LAK on r2SCAN geometries run on amorphous InGaZnO4 of low density (5.53 g/cm³), interstitial H (charge 0; as H on metal; nearest metals In at 2.1 Å, In at 2.7 Å, In at 2.8 Å, Zn at 3.0 Å and In at 3.4 Å) (remark: not checked against measurements; a learned potential made the glass; this form is never the stable one in HSE06) finished: root-mean-square width of the entire electron spin resonance spectrum arising from indium, gallium and hydrogen hyperfine interactions = 33.7 mT, standard deviation σ of the entire In, Ga and H hyperfine pattern in ESR after removing the nucleus with the largest contribution = 22.1 mT, participation ratio P of the spin distribution (~170-atom cell, whole cell = 1) = 0.018
DFT-r2SCAN run on a-InGaZnO (In:Ga:Zn = 1:3:2), O vacancy (charge +1) (remark: not checked against measurements; a learned potential made the glass; such forms are almost never the stable ones; some sites may ionize in a larger cell) finished: second-moment width √M2 of the whole EPR spectrum from In, Ga and H hyperfine couplings (mean value for 35 sites) = 148.9 mT, narrowest overall EPR linewidth (standard deviation) from In, Ga and H hyperfine interactions across 35 sites = 34.9 mT, square root of the second central moment of the full In, Ga and H EPR hyperfine pattern, maximum over 35 sites = 495.9 mT, 1σ spread among 35 sites in the standard deviation of the whole electron spin resonance pattern due to indium, gallium and hydrogen hyperfine splittings = 137.5 mT